Calculated properties

rhombohedral CuF$_6$Fe [R-3, No. 148] / r²SCAN / crystallographic density D$_x$: 4.00 g cm⁻³ / energy above the convex hull of competing phases: -19 meV atom⁻¹ / cohesive energy of the solid: 3.89 eV per atom